formula, symmetry, theory, net magnetic moment [μB/atom]
CuFeO(SO4), C2/c, r2SCAN+U, 0.00
NbMo6S8, R-3, r2SCAN, 0.08